Calculated properties

PBEsol on r2SCAN+rVV10 geometries run on free-standing (111) slab of polar orthorhombic (Pca21) ZrO₂ with 6 cation layers, polar axis c, with 1 × (OH⁻ added on the positive face and H⁺ added on the negative face), doped with 1 Al for Zr and 1 interstitial H per 46 Å² cell, dopants in the outermost cation layer at the polarization's negative face (remark: not checked against measurements; includes a lasting rearrangement of the host) finished: energy of solution of aluminum from corundum and H₂O, forming monoclinic ZrO₂ = -0.304 eV per Al
one-shot HSE06 on r2SCAN+rVV10 orbitals and geometries run on a free-standing (101) film of 6 cation layers cut from anatase (I41/amd) TiO2, 2×1 cell, bare, doped with 1 Al for Ti and 1 F for O per 39 Å² cell, dopants in the middle layers (remark: not checked against measurements) finished: solution energy (taking up corundum and HF and giving off rutile TiO2 and H2O) = -0.230 eV per Al
r2SCAN on r2SCAN+rVV10 geometries run on free-standing wurtzite (P6_3mc) GaN(101̄0) slab with 6 cation layers, 2x1 cell, bare film, Al-doped at 1 Ga sites, cell area 33 Å², dopants in the 2nd cation layer (remark: not checked against measurements) finished: solution energy (taking up wurtzite AlN and giving off wurtzite GaN) = 0.029 eV per Al, ΔE_vac(doped) − ΔE_vac(undoped) with ΔE_vac taken as dopant-side face minus far face = -0.03 eV
r2SCAN+rVV10 run on freestanding (111)-oriented monoclinic HfO₂ (P21/c) thin film with a thickness of 6 cation layers, 2 substitutional Al (Hf site, second cation layer) and 1 V_O per 49 Å² supercell, clean slab (remark: not checked against measurements) finished: solution energy relative to corundum and monoclinic HfO₂ = 1.155 eV per Al, ΔE_vac(doped) − ΔE_vac(undoped) with ΔE_vac taken as dopant-side face minus far face = -0.18 eV
LDA on r2SCAN+rVV10 geometries run on a free-standing (0001) film of 6 cation layers cut from hexagonal (P-3m1) La2O3, indexed on a 3.9 × 3.9 × 6.1 Å cell, 2×2 cell, bare, doped with 1 Al for La per 53 Å² cell, dopants in the outermost cation layer (remark: not checked against measurements; includes a lasting rearrangement of the host) finished: solution energy (taking up corundum and giving off hexagonal La2O3) = 1.064 eV per Al, ΔE_vac(doped) − ΔE_vac(undoped) with ΔE_vac taken as dopant-side face minus far face = -1.30 eV